Computed values

Q: What does r²SCAN+rVV10 give for La₄BiSb₂Se [P2/m, #10]?
A: The Se 4p PDOS at E_F (states/eV/Se atom) is 0.039.

Q: What does r2SCAN meta-GGA give for Hf₅Mn₄Ir [P4/mmm, #123]?
A: The Hf 5d PDOS at E_F (states/eV/Hf atom) is 0.51, the Mn 3d PDOS at E_F (states/eV/Mn atom) is 0.79 and the Ir 5d PDOS at E_F (states/eV/Ir atom) is 0.29.

Q: What does r²SCAN+rVV10 give for Cs₃PaPu₂Te₆ [C2/m, #12]?
A: The Pa 6d PDOS at E_F (states/eV/Pa atom) is 0.059, the Pa 5f PDOS at E_F (states/eV/Pa atom) is 0.31, the Pu 6d PDOS at E_F (states/eV/Pu atom) is 0.068, the Pu 5f PDOS at E_F (states/eV/Pu atom) is 4.97, the Te 5s PDOS at E_F (states/eV/Te atom) is 0.001 and the Te 5p PDOS at E_F (states/eV/Te atom) is 0.021.

Task: estimate the r2SCAN meta-GGA result for V₃Mn₄Ge [Pmmm, #47].
Answer: V 3d PDOS at E_F (states/eV/V atom) 0.26, Mn 3d PDOS at E_F (states/eV/Mn atom) 0.20, Ge 4s PDOS at E_F (states/eV/Ge atom) 0.043 and Ge 4p PDOS at E_F (states/eV/Ge atom) 0.19

Q: What does r2SCAN meta-GGA give for CrSnSeF₂ [P4/mmm, #123]?
A: The Cr 3d PDOS at E_F (states/eV/Cr atom) is 0.47, the Sn 5s PDOS at E_F (states/eV/Sn atom) is 0.006, the Sn 5p PDOS at E_F (states/eV/Sn atom) is 0.27, the Se 4p PDOS at E_F (states/eV/Se atom) is 0.052 and the F 2p PDOS at E_F (states/eV/F atom) is 0.021.

Task: estimate the r2SCAN meta-GGA result for Y₂Sc₃Ir₂ [C2/m, #12].
Answer: Y 4d PDOS at E_F (states/eV/Y atom) 1.04, Sc 3d PDOS at E_F (states/eV/Sc atom) 0.86 and Ir 5d PDOS at E_F (states/eV/Ir atom) 0.17

Task: estimate the r2SCAN meta-GGA result for CoRh2Al4 [P4/mmm].
Answer: Co 3d PDOS at E_F (states/eV/Co atom) 0.49, Rh 4d PDOS at E_F (states/eV/Rh atom) 0.35 and Al 3p PDOS at E_F (states/eV/Al atom) 0.27

Task: estimate the r²SCAN+U result for BiCr₂TiO₈ [Cmmm, #65].
Answer: Bi 6s PDOS at E_F (states/eV/Bi atom) 0.006, Bi 6p PDOS at E_F (states/eV/Bi atom) 0.009, Cr 3d PDOS at E_F (states/eV/Cr atom) 0.51, Ti 3d PDOS at E_F (states/eV/Ti atom) 0.056 and O 2p PDOS at E_F (states/eV/O atom) 0.15

Task: estimate the r2SCAN meta-GGA result for Ba₃PdAg₂ [Pnma, #62].
Answer: Ba 5d PDOS at E_F (states/eV/Ba atom) 0.55, Pd 4d PDOS at E_F (states/eV/Pd atom) 0.088 and Ag 4d PDOS at E_F (states/eV/Ag atom) 0.018

Task: estimate the r²SCAN+rVV10 result for Ba₃Pd₂Bi₃ [Cmcm, #63].
Answer: Ba 5d PDOS at E_F (states/eV/Ba atom) 0.24, Pd 4d PDOS at E_F (states/eV/Pd atom) 0.28, Bi 6s PDOS at E_F (states/eV/Bi atom) 0.020 and Bi 6p PDOS at E_F (states/eV/Bi atom) 0.44

Q: What does r2SCAN meta-GGA give for CaPdAuGe [P4/nmm]?
A: The Ca 3d PDOS at E_F (states/eV/Ca atom) is 0.37, the Pd 4d PDOS at E_F (states/eV/Pd atom) is 0.38, the Au 5d PDOS at E_F (states/eV/Au atom) is 0.056, the Ge 4s PDOS at E_F (states/eV/Ge atom) is 0.039 and the Ge 4p PDOS at E_F (states/eV/Ge atom) is 0.60.

Task: estimate the r2SCAN meta-GGA result for ordered TiPtGa₀.₅Al₀.₅ [P6̄m2, #187].
Answer: Ti 3d PDOS at E_F (states/eV/Ti atom) 0.77, Pt 5d PDOS at E_F (states/eV/Pt atom) 0.18, Ga 4s PDOS at E_F (states/eV/Ga atom) 0.015, Ga 4p PDOS at E_F (states/eV/Ga atom) 0.21 and Al 3p PDOS at E_F (states/eV/Al atom) 0.18

Q: What does r2SCAN meta-GGA give for CaPd2Zn10 [Fmmm]?
A: The Ca 3d PDOS at E_F (states/eV/Ca atom) is 0.60, the Pd 4d PDOS at E_F (states/eV/Pd atom) is 0.21 and the Zn 3d PDOS at E_F (states/eV/Zn atom) is 0.008.

Q: What does r2SCAN meta-GGA give for TbIrGe₂ [Immm, #71]?
A: The Tb 5d PDOS at E_F (states/eV/Tb atom) is 0.38, the Ir 5d PDOS at E_F (states/eV/Ir atom) is 0.30, the Ge 4s PDOS at E_F (states/eV/Ge atom) is 0.021 and the Ge 4p PDOS at E_F (states/eV/Ge atom) is 0.18.

Task: estimate the r2SCAN meta-GGA result for Hf3Cu2Zn9 [Immm].
Answer: Hf 5d PDOS at E_F (states/eV/Hf atom) 1.04, Cu 3d PDOS at E_F (states/eV/Cu atom) 0.082 and Zn 3d PDOS at E_F (states/eV/Zn atom) 0.014

Task: estimate the r2SCAN meta-GGA result for Zr₂CrFe₃ [P6₃/mmc, #194].
Answer: Zr 4d PDOS at E_F (states/eV/Zr atom) 0.73, Cr 3d PDOS at E_F (states/eV/Cr atom) 1.00 and Fe 3d PDOS at E_F (states/eV/Fe atom) 0.54

Task: estimate the r2SCAN meta-GGA result for Sc2Pt3Al [R-3m].
Answer: Sc 3d PDOS at E_F (states/eV/Sc atom) 0.62, Pt 5d PDOS at E_F (states/eV/Pt atom) 0.17 and Al 3p PDOS at E_F (states/eV/Al atom) 0.50

Q: What does r²SCAN+U give for Sr₃La₂CoFe₄O₁₅ [R3̄m, #166]?
A: The Sr 4d PDOS at E_F (states/eV/Sr atom) is 0.001, the La 5d PDOS at E_F (states/eV/La atom) is 0.001, the La 4f PDOS at E_F (states/eV/La atom) is 0.002, the Co 3d PDOS at E_F (states/eV/Co atom) is 0.15, the Fe 3d PDOS at E_F (states/eV/Fe atom) is 0.11 and the O 2p PDOS at E_F (states/eV/O atom) is 0.11.

Task: estimate the r2SCAN meta-GGA result for Pd₃Au₂Sn₂ [R3̄m, #166].
Answer: Pd 4d PDOS at E_F (states/eV/Pd atom) 0.27, Au 5d PDOS at E_F (states/eV/Au atom) 0.11, Sn 5s PDOS at E_F (states/eV/Sn atom) 0.099 and Sn 5p PDOS at E_F (states/eV/Sn atom) 0.53

Task: estimate the r2SCAN meta-GGA result for Mg₂RhAg₂ [Cmmm, #65].
Answer: Rh 4d PDOS at E_F (states/eV/Rh atom) 0.26 and Ag 4d PDOS at E_F (states/eV/Ag atom) 0.022

Q: What does r2SCAN meta-GGA give for CaNb₃Se₆ [P6₃/mcm, #193]?
A: The Ca 3d PDOS at E_F (states/eV/Ca atom) is 0.094, the Nb 4d PDOS at E_F (states/eV/Nb atom) is 1.08 and the Se 4p PDOS at E_F (states/eV/Se atom) is 0.10.

Q: What does r2SCAN meta-GGA give for AmIrIn [P6̄2m, #189]?
A: The Am 6d PDOS at E_F (states/eV/Am atom) is 0.31, the Am 5f PDOS at E_F (states/eV/Am atom) is 1.09, the Ir 5d PDOS at E_F (states/eV/Ir atom) is 0.50, the In 5s PDOS at E_F (states/eV/In atom) is 0.063 and the In 5p PDOS at E_F (states/eV/In atom) is 0.28.

Q: What does r2SCAN meta-GGA give for Sr₂Pt₄InGe₃ [P4̄m2, #115]?
A: The Sr 4d PDOS at E_F (states/eV/Sr atom) is 0.47, the Pt 5d PDOS at E_F (states/eV/Pt atom) is 0.36, the In 5s PDOS at E_F (states/eV/In atom) is 0.047, the In 5p PDOS at E_F (states/eV/In atom) is 0.50, the Ge 4s PDOS at E_F (states/eV/Ge atom) is 0.056 and the Ge 4p PDOS at E_F (states/eV/Ge atom) is 0.52.

Q: What does r2SCAN meta-GGA give for Pd₉PtSn₂ [P4/mmm, #123]?
A: The Pd 4d PDOS at E_F (states/eV/Pd atom) is 0.57, the Pt 5d PDOS at E_F (states/eV/Pt atom) is 0.88, the Sn 5s PDOS at E_F (states/eV/Sn atom) is 0.075 and the Sn 5p PDOS at E_F (states/eV/Sn atom) is 0.26.